{"formula": "elementary step Ru(acac)3* → Ru(CH3C(O)CHC(CH2)O)(acac)2* + H* on Ru(0001) with 13.2 Al nm⁻² preadsorbed", "case": "1.59 nm² cell, acac: acetylacetonate", "xc": "harmonic transition-state theory on RPBE//rev-vdW-DF2", "remark": "the surface itself rearranges; the search may have missed a lower arrangement of the layer; may be too fast, as any rise to the separated fragments isn't counted", "log10 of the fraction of gas-phase collisions with the surface that lead to reaction at 300 °C": -26.9}
{"formula": "the reaction Ir(EtCp)(cod)* → Ir(cyclo[CCH2CH2CHCHCH2CH2CH])(EtCp)* + H* on Ir(211) precovered with 5.5 H per nm²", "case": "1.82 nm² cell, cod: 1,5-cyclooctadiene", "xc": "harmonic transition-state theory on RPBE//rev-vdW-DF2", "remark": "the barrier may be far too high, as the path may not begin at the reactant's lowest pose; any barrier to entering the layer is left out; may be too fast, as any rise to the separated fragments isn't counted", "log₁₀ of the reaction probability per gas-surface collision at 300 °C, without blocking by the layer": -20.0}
{"formula": "reaction MoH2Cp2* → MoHCp2* + H* on Mo(110)", "xc": "harmonic transition-state theory on rev-vdW-DF2", "remark": "this method missed its lab check on barriers; it probably has a faster way to split", "log10 of the fraction of gas-phase collisions with the surface that lead to reaction at 300 °C": 0.0}
{"formula": "the reaction AlI3* → AlI2* + I* on Al-terminated Al3Ta(110) precovered with 7.2 Br per nm²", "case": "1.4 nm² cell", "xc": "harmonic transition-state theory on r2SCAN+rVV10//rev-vdW-DF2", "remark": "the same calculation in rev-vdW-DF2 missed its lab check on clean surfaces' barriers; the layer has a lower arrangement that the search missed; the surface itself rearranges; counts from the reactant's rearranged layer; may include a further rebuilding of the surface; any barrier to entering the layer is left out; may be too fast, as any rise to the separated fragments isn't counted", "log₁₀ of the reaction probability per gas-surface collision at 300 °C, without blocking by the layer": -1.6}
{"formula": "reaction Ti(CH3CH(CH3)O)4* → Ti(CH3CH(CH3)O)3* + CH3CH(CH3)O* on Si-terminated C54-TiSi2(111) precovered with 7.7 CH3 per nm²", "case": "1.82 nm² cell", "xc": "harmonic transition-state theory on optB88-vdW//rev-vdW-DF2", "remark": "the same calculation in rev-vdW-DF2 missed its lab check on clean surfaces' barriers; the surface itself rearranges; the layer rearranges into a higher form than its reference, and a lower one may exist; a lower path, on which other bonds change too, may exist; may be too fast, as any rise to the separated fragments isn't counted", "log₁₀ of the reaction probability per gas-surface collision at 300 °C, without blocking by the layer": -25.1}
{"formula": "reaction Ni(CH2CHCH2)(Cp)* → Ni(CH2CHCH)(Cp)* + H* on Ni/Si-terminated NiSi(111) precovered with 7.8 Ni per nm²", "case": "1.16 nm² cell", "xc": "harmonic transition-state theory on rev-vdW-DF2", "remark": "this method missed its lab check on clean surfaces' barriers; the barrier may be far too high, as the path may not begin at the reactant's lowest pose; may be too fast, as any rise to the separated fragments isn't counted", "log10 of the fraction of gas-phase collisions with the surface that lead to reaction at 300 °C": 0.0}
{"formula": "scission of surface-bound RhCl(CO)2 into surface-bound RhCl(CO) and CO on Rh(211) predosed with Si to 3.7 atoms/nm²", "case": "1.07 nm² cell", "xc": "harmonic transition-state theory on r2SCAN+rVV10//rev-vdW-DF2", "remark": "the same calculation in rev-vdW-DF2 missed its lab check on clean surfaces' barriers; the slab's lower magnetic state isn't used; may be too fast, as any rise to the separated fragments isn't counted", "log10 of the fraction of gas-phase collisions with the surface that lead to reaction at 300 °C": 0.0}
{"formula": "reaction SiH2I2* → SiHI2* + H* on Si-terminated TaSi2(10-12) precovered with 7.9 CH3O per nm²", "case": "1.53 nm² cell", "xc": "harmonic transition-state theory on rev-vdW-DF2", "remark": "this method missed its lab check on clean surfaces' barriers; the layer has a lower arrangement that the search missed; the surface itself rearranges; counts from the reactant's rearranged layer; the top may be too high, as its layer is in a higher form than the reactant's; the search may have missed a lower arrangement of the layer; may include a further rebuilding of the surface", "log₁₀ of the reaction probability per gas-surface collision at 300 °C, without blocking by the layer": -13.5}
{"formula": "the reaction SiH3N(CH3)2* → SiH2N(CH3)2* + H* on Si-terminated CoSi2(111) precovered with 2.7 Me-amd per nm²", "case": "1.49 nm² cell, Me-amd: N,N'-dimethylacetamidinate", "xc": "harmonic transition-state theory on rev-vdW-DF2", "remark": "this method missed its lab check on clean surfaces' barriers; the layer has a lower arrangement that the search missed; may be too fast, as any rise to the separated fragments isn't counted", "log₁₀ of the reaction probability per gas-surface collision at 300 °C, without blocking by the layer": -7.5}
{"formula": "reaction Al(C2H5)3* → Al(C2H5)2* + C2H5* on Al-terminated γ-TiAl(110) precovered with 6.6 C2H5 per nm²", "case": "1.37 nm² cell", "xc": "harmonic transition-state theory on r2SCAN+rVV10//rev-vdW-DF2", "remark": "the same calculation in rev-vdW-DF2 missed its lab check on clean surfaces' barriers; the barrier may be too high, as the path starts above the reactants' lowest state; the saddle has no imaginary mode on a rigid slab; the surface itself rearranges; the layer rearranges into a higher form than its reference, and a lower one may exist; may include a further rebuilding of the surface; the slab's lower magnetic state isn't used; may be too fast, as any rise to the separated fragments isn't counted", "log₁₀ of the reaction probability per gas-surface collision at 300 °C, without blocking by the layer": -28.9}
{"formula": "Si2H6* → SiH3SiH2* + H* over Si-terminated tetragonal WSi2(112) in the presence of 9.6 CO per nm²", "case": "1.24 nm² cell", "xc": "harmonic transition-state theory on r2SCAN+rVV10//rev-vdW-DF2", "remark": "the same calculation in rev-vdW-DF2 missed its lab check on clean surfaces' barriers; the layer has a lower arrangement that the search missed; the surface itself rearranges; counts from the reactant's rearranged layer; the search may have missed a lower arrangement of the layer; may include a further rebuilding of the surface; the layer is metastable", "log₁₀ of the reaction probability per gas-surface collision at 300 °C, without blocking by the layer": -18.5}
{"formula": "*RuH2(PF3)4 decomposition to *RuH2(PF3)3 + *PF3 over the Al-terminated (100) facet of RuAl already covered by 13.6 H adatoms per nm²", "case": "1.61 nm² cell", "xc": "harmonic transition-state theory on r2SCAN+rVV10//rev-vdW-DF2", "remark": "the same calculation in rev-vdW-DF2 missed its lab check on clean surfaces' barriers; any barrier to entering the layer is left out; only an estimate, as no saddle converged; may be too fast, as any rise to the separated fragments isn't counted", "log₁₀ of the reaction probability per gas-surface collision at 300 °C, without blocking by the layer": 0.0}
{"formula": "SiH3CH3(ads) → CH3(ads) + SiH3(ads) on Si-terminated MoSi2(112) (tetragonal phase) precovered with 8.1×10¹⁴ Cl atoms/cm²", "case": "1.24 nm² cell", "xc": "harmonic transition-state theory on rev-vdW-DF2", "remark": "this method missed its lab check on clean surfaces' barriers; the layer has a lower arrangement that the search missed; the surface itself rearranges; the layer rearranges into a higher form than its reference, and a lower one may exist; may include a further rebuilding of the surface", "log₁₀ of the reaction probability per gas-surface collision at 300 °C, without blocking by the layer": -24.2}
{"formula": "reaction Ni(CH2CHCH2)(Cp)* → Ni(CH2CCH2)(Cp)* + H* on Ni-terminated δ-Ni2Si(100) (axes b < a < c) precovered with 5.7 CH3 per nm²", "case": "1.05 nm² cell", "xc": "harmonic transition-state theory on optB88-vdW//rev-vdW-DF2", "remark": "the same calculation in rev-vdW-DF2 missed its lab check on clean surfaces' barriers; the layer rearranges into a higher form than its reference, and a lower one may exist; any barrier to entering the layer is left out; may be too fast, as any rise to the separated fragments isn't counted", "log₁₀ of the reaction probability per gas-surface collision at 300 °C, without blocking by the layer": -3.9}
{"formula": "the reaction Ti(CH3)Cl3* → TiCl3* + CH3* on Al-terminated Al3Ti(110) precovered with 10.7 C per nm²", "case": "1.4 nm² cell", "xc": "harmonic transition-state theory on r2SCAN+rVV10//rev-vdW-DF2", "remark": "the same calculation in rev-vdW-DF2 missed its lab check on clean surfaces' barriers; the layer has a lower arrangement that the search missed; the surface itself rearranges; counts from the reactant's rearranged layer; the top may be too high, as its layer is in a higher form than the reactant's; may include a further rebuilding of the surface; any barrier to entering the layer is left out", "log₁₀ of the reaction probability per gas-surface collision at 300 °C, without blocking by the layer": 0.0}
{"formula": "reaction Sc(Me-amd)Cp2* → Sc(Me-amd)(Cp)* + (Cp)* on Al/Sc-terminated Al3Sc(111) precovered with 3.4 C2H5 per nm²", "case": "2.03 nm² cell, Me-amd: N,N'-dimethylacetamidinate", "xc": "harmonic transition-state theory on r2SCAN+rVV10//rev-vdW-DF2", "remark": "the same calculation in rev-vdW-DF2 missed its lab check on clean surfaces' barriers; any barrier to entering the layer is left out; may be too fast, as any rise to the separated fragments isn't counted", "log₁₀ of the reaction probability per gas-surface collision at 300 °C, without blocking by the layer": -10.8}